Simulation summary

At the PBEsol + transition-state theory with r²SCAN vibrations level, nickel monosilicide (space group #62) (stoichiometric crystal) (remark: the same calculation in r2SCAN missed its lab check on diffusion in compounds; a lower path may exist) shows a Arrhenius activation energy at 300 °C of the net-transport (not tracer) diffusivity of Si (along b) of 2.54 eV, a log10 of the net-transport (not tracer) diffusivity of Si in cm²/s at 100 °C (along b) of -36.6, a log10 of the net-transport (not tracer) diffusivity of Si in cm²/s at 300 °C (along b) of -24.6 and a log10 of the net-transport (not tracer) diffusivity of Si in cm²/s at 400 °C (along b) of -21.3.
At the PBEsol + transition-state theory with r²SCAN vibrations level, titanium monosilicide (space group #62) (0.2 at.% excess Si) (remark: the same calculation in r2SCAN missed its lab check on diffusion in compounds; leaves out a mechanism that could be faster; a lower path may exist) shows a Arrhenius activation energy at 300 °C of the net-transport (not tracer) diffusivity of Si (along c) of 3.38 eV, a log10 of the net-transport (not tracer) diffusivity of Si in cm²/s at 100 °C (along c) of -50.8, a log10 of the net-transport (not tracer) diffusivity of Si in cm²/s at 300 °C (along c) of -34.9 and a log10 of the net-transport (not tracer) diffusivity of Si in cm²/s at 400 °C (along c) of -30.5.
According to RPBE + transition-state theory with r²SCAN vibrations, ZrSi (space group Cmcm) (0.2 at.% excess Zr) (remark: the same calculation in r2SCAN missed its lab check on diffusion in compounds; a lower path may exist) has a Arrhenius activation energy at 300 °C of the net-transport (not tracer) diffusivity of Si (along c) of 1.01 eV, a log10 of the net-transport (not tracer) diffusivity of Si in cm²/s at 100 °C (along c) of -17.1, a log10 of the net-transport (not tracer) diffusivity of Si in cm²/s at 300 °C (along c) of -12.3 and a log10 of the net-transport (not tracer) diffusivity of Si in cm²/s at 400 °C (along c) of -11.0.
At the RPBE + transition-state theory with r²SCAN vibrations level, lanthanum disilicide (space group #141) (0.2 at.% excess La) (remark: the same calculation in r2SCAN missed its lab check on diffusion in compounds; leaves out a mechanism that could be faster; a lower path may exist) shows a Arrhenius activation energy at 300 °C of the net-transport (not tracer) diffusivity of Si (in the basal plane) of 0.42 eV, a log10 of the net-transport (not tracer) diffusivity of Si in cm²/s at 100 °C (in the basal plane) of -9.7, a log10 of the net-transport (not tracer) diffusivity of Si in cm²/s at 300 °C (in the basal plane) of -7.8 and a log10 of the net-transport (not tracer) diffusivity of Si in cm²/s at 400 °C (in the basal plane) of -7.2.
According to PBEsol + transition-state theory with r²SCAN vibrations, iridium monosilicide (space group #62) (0.2 at.% excess Ir) (remark: the same calculation in r2SCAN missed its lab check on diffusion in compounds; the perfect crystal would probably distort at 0 K; a lower path may exist; the crystal distorts easily, so it may depend on the cell; may not be converged with the cell's size) has a Arrhenius activation energy at 300 °C of the net-transport (not tracer) diffusivity of Si (along a) of 2.25 eV, a log10 of the net-transport (not tracer) diffusivity of Si in cm²/s at 100 °C (along a) of -35.9, a log10 of the net-transport (not tracer) diffusivity of Si in cm²/s at 300 °C (along a) of -25.2 and a log10 of the net-transport (not tracer) diffusivity of Si in cm²/s at 400 °C (along a) of -22.3.
According to r²SCAN + transition-state theory with r²SCAN vibrations, RhSi (space group Pnma) (stoichiometric crystal) (remark: this method missed its lab check on diffusion in compounds; a lower path may exist) has a Arrhenius activation energy at 300 °C of the net-transport (not tracer) diffusivity of Si (along b) of 3.05 eV, a log10 of the net-transport (not tracer) diffusivity of Si in cm²/s at 100 °C (along b) of -42.6, a log10 of the net-transport (not tracer) diffusivity of Si in cm²/s at 300 °C (along b) of -28.2, a log10 of the net-transport (not tracer) diffusivity of Si in cm²/s at 400 °C (along b) of -24.2, a prefactor of the net-transport (not tracer) diffusivity of Si (along b) of 0.04 cm²/s and an activation volume of the net-transport (not tracer) diffusivity of Si (along b) of 0.85 atomic volumes.
At the RPBE + transition-state theory with r²SCAN vibrations level, CaSi (space group Cmcm) (0.2 at.% excess Si) (remark: the same calculation in r2SCAN missed its lab check on diffusion in compounds; a lower path may exist) shows a Arrhenius activation energy at 300 °C of the net-transport (not tracer) diffusivity of Si (along b) of 0.88 eV, a log10 of the net-transport (not tracer) diffusivity of Si in cm²/s at 100 °C (along b) of -17.9, a log10 of the net-transport (not tracer) diffusivity of Si in cm²/s at 300 °C (along b) of -13.6 and a log10 of the net-transport (not tracer) diffusivity of Si in cm²/s at 400 °C (along b) of -12.5.
According to PBEsol + transition-state theory with r²SCAN vibrations, Zr2Si (space group I4/mcm) (0.2 at.% excess Si) (remark: the same calculation in r2SCAN missed its lab check on diffusion in compounds; a lower path may exist) has a Arrhenius activation energy at 300 °C of the net-transport (not tracer) diffusivity of Si (in the basal plane) of 3.66 eV, a log10 of the net-transport (not tracer) diffusivity of Si in cm²/s at 100 °C (in the basal plane) of -51.2, a log10 of the net-transport (not tracer) diffusivity of Si in cm²/s at 300 °C (in the basal plane) of -34.0 and a log10 of the net-transport (not tracer) diffusivity of Si in cm²/s at 400 °C (in the basal plane) of -29.2.
According to RPBE + transition-state theory with r²SCAN vibrations, lutetium monosilicide (space group #63) (0.2 at.% excess Si) (remark: the same calculation in r2SCAN missed its lab check on diffusion in compounds; a lower path may exist) has a Arrhenius activation energy at 300 °C of the net-transport (not tracer) diffusivity of Si (along b) of 2.28 eV, a log10 of the net-transport (not tracer) diffusivity of Si in cm²/s at 100 °C (along b) of -36.5, a log10 of the net-transport (not tracer) diffusivity of Si in cm²/s at 300 °C (along b) of -25.7 and a log10 of the net-transport (not tracer) diffusivity of Si in cm²/s at 400 °C (along b) of -22.8.
According to RPBE + transition-state theory with r²SCAN vibrations, dihafnium silicide (space group #140) (0.2 at.% excess Si) (remark: the same calculation in r2SCAN missed its lab check on diffusion in compounds; a lower path may exist) has a Arrhenius activation energy at 300 °C of the net-transport (not tracer) diffusivity of Si (along c) of 3.13 eV, a log10 of the net-transport (not tracer) diffusivity of Si in cm²/s at 100 °C (along c) of -44.7, a log10 of the net-transport (not tracer) diffusivity of Si in cm²/s at 300 °C (along c) of -30.0 and a log10 of the net-transport (not tracer) diffusivity of Si in cm²/s at 400 °C (along c) of -25.9.
According to PBEsol + transition-state theory with r²SCAN vibrations, dinickel silicide (space group #62) (stoichiometric crystal) (remark: the same calculation in r2SCAN missed its lab check on diffusion in compounds; a lower path may exist) has a Arrhenius activation energy at 300 °C of the net-transport (not tracer) diffusivity of Si (along c) of 3.01 eV, a log10 of the net-transport (not tracer) diffusivity of Si in cm²/s at 100 °C (along c) of -42.8, a log10 of the net-transport (not tracer) diffusivity of Si in cm²/s at 300 °C (along c) of -28.6 and a log10 of the net-transport (not tracer) diffusivity of Si in cm²/s at 400 °C (along c) of -24.6.
According to r²SCAN + transition-state theory with r²SCAN vibrations, titanium disilicide (space group #70) (stoichiometric crystal, with a the shortest axis and c the longest) (remark: this method missed its lab check on diffusion in compounds; leaves out a mechanism that could be faster; a lower path may exist) has a Arrhenius activation energy at 300 °C of the net-transport (not tracer) diffusivity of Si (along a) of 2.38 eV, a log10 of the net-transport (not tracer) diffusivity of Si in cm²/s at 100 °C (along a) of -33.3, a log10 of the net-transport (not tracer) diffusivity of Si in cm²/s at 300 °C (along a) of -22.2, a log10 of the net-transport (not tracer) diffusivity of Si in cm²/s at 400 °C (along a) of -19.0, a prefactor of the net-transport (not tracer) diffusivity of Si (along a) of 0.06 cm²/s and an activation volume of the net-transport (not tracer) diffusivity of Si (along a) of 0.38 atomic volumes.
According to r²SCAN + transition-state theory with r²SCAN vibrations, pentatitanium trisilicide (space group #193) (0.2 at.% excess Si) (remark: this method missed its lab check on diffusion in compounds; uses lower magnetic states in which it wasn't relaxed; a lower path may exist) has a Arrhenius activation energy at 300 °C of the net-transport (not tracer) diffusivity of Si (along c) of 2.52 eV, a log10 of the net-transport (not tracer) diffusivity of Si in cm²/s at 100 °C (along c) of -36.3, a log10 of the net-transport (not tracer) diffusivity of Si in cm²/s at 300 °C (along c) of -24.4, a log10 of the net-transport (not tracer) diffusivity of Si in cm²/s at 400 °C (along c) of -21.1, a prefactor of the net-transport (not tracer) diffusivity of Si (along c) of 0.005 cm²/s and an activation volume of the net-transport (not tracer) diffusivity of Si (along c) of 0.25 atomic volumes.
According to RPBE + transition-state theory with r²SCAN vibrations, hafnium monosilicide (space group #62) (stoichiometric crystal) (remark: the same calculation in r2SCAN missed its lab check on diffusion in compounds; a lower path may exist) has a Arrhenius activation energy at 300 °C of the net-transport (not tracer) diffusivity of Si (along b) of 2.84 eV, a log10 of the net-transport (not tracer) diffusivity of Si in cm²/s at 100 °C (along b) of -40.1, a log10 of the net-transport (not tracer) diffusivity of Si in cm²/s at 300 °C (along b) of -26.7 and a log10 of the net-transport (not tracer) diffusivity of Si in cm²/s at 400 °C (along b) of -23.0.
At the PBEsol + transition-state theory with r²SCAN vibrations level, palladium silicide (space group #189) (0.2 at.% excess Si) (remark: the same calculation in r2SCAN missed its lab check on diffusion in compounds; a lower path may exist; the crystal distorts easily, so it may depend on the cell) shows a Arrhenius activation energy at 300 °C of the net-transport (not tracer) diffusivity of Si (in the basal plane) of 2.57 eV.
According to RPBE + transition-state theory with r²SCAN vibrations, Ru2Si (space group #62) (stoichiometric crystal) (remark: the same calculation in r2SCAN missed its lab check on diffusion in compounds; a lower path may exist) has a Arrhenius activation energy at 300 °C of the net-transport (not tracer) diffusivity of Si (along a) of 3.56 eV, a log10 of the net-transport (not tracer) diffusivity of Si in cm²/s at 100 °C (along a) of -48.2, a log10 of the net-transport (not tracer) diffusivity of Si in cm²/s at 300 °C (along a) of -31.6 and a log10 of the net-transport (not tracer) diffusivity of Si in cm²/s at 400 °C (along a) of -26.9.
According to r²SCAN + transition-state theory with r²SCAN vibrations, OsSi (space group Pm-3m) (0.2 at.% excess Os) (remark: this method missed its lab check on diffusion in compounds; uses lower magnetic states in which it wasn't relaxed; a lower path may exist) has a Arrhenius activation energy at 300 °C of the net-transport (not tracer) diffusivity of Si of 2.03 eV, a log10 of the net-transport (not tracer) diffusivity of Si in cm²/s at 100 °C of -31.0, a log10 of the net-transport (not tracer) diffusivity of Si in cm²/s at 300 °C of -21.4, a log10 of the net-transport (not tracer) diffusivity of Si in cm²/s at 400 °C of -18.7, a prefactor of the net-transport (not tracer) diffusivity of Si of 0.0003 cm²/s and an activation volume of the net-transport (not tracer) diffusivity of Si of 0.55 atomic volumes.
At the r²SCAN + transition-state theory with r²SCAN vibrations level, ruthenium monosilicide (space group #221) (stoichiometric crystal) (remark: this method missed its lab check on diffusion in compounds; a lower path may exist) shows a Arrhenius activation energy at 300 °C of the net-transport (not tracer) diffusivity of Si of 2.40 eV, a log10 of the net-transport (not tracer) diffusivity of Si in cm²/s at 100 °C of -32.8, a log10 of the net-transport (not tracer) diffusivity of Si in cm²/s at 300 °C of -21.5, a log10 of the net-transport (not tracer) diffusivity of Si in cm²/s at 400 °C of -18.4, a prefactor of the net-transport (not tracer) diffusivity of Si of 0.4 cm²/s and an activation volume of the net-transport (not tracer) diffusivity of Si of 1.06 atomic volumes.
According to r²SCAN + transition-state theory with r²SCAN vibrations, CaSi2 (space group R-3m) (0.2 at.% excess Si) (remark: this method missed its lab check on diffusion in compounds; a lower path may exist) has a Arrhenius activation energy at 300 °C of the net-transport (not tracer) diffusivity of Si (in the basal plane) of 1.14 eV, a log10 of the net-transport (not tracer) diffusivity of Si in cm²/s at 100 °C (in the basal plane) of -20.4, a log10 of the net-transport (not tracer) diffusivity of Si in cm²/s at 300 °C (in the basal plane) of -15.2, a log10 of the net-transport (not tracer) diffusivity of Si in cm²/s at 400 °C (in the basal plane) of -13.6, a prefactor of the net-transport (not tracer) diffusivity of Si (in the basal plane) of 6e-06 cm²/s and an activation volume of the net-transport (not tracer) diffusivity of Si (in the basal plane) of -1.23 atomic volumes.
According to RPBE + transition-state theory with r²SCAN vibrations, ZrSi2 (space group Cmcm) (0.2 at.% excess Zr) (remark: the same calculation in r2SCAN missed its lab check on diffusion in compounds; a lower path may exist) has a Arrhenius activation energy at 300 °C of the net-transport (not tracer) diffusivity of Si (along a) of 1.18 eV, a log10 of the net-transport (not tracer) diffusivity of Si in cm²/s at 100 °C (along a) of -19.2, a log10 of the net-transport (not tracer) diffusivity of Si in cm²/s at 300 °C (along a) of -13.6 and a log10 of the net-transport (not tracer) diffusivity of Si in cm²/s at 400 °C (along a) of -12.1.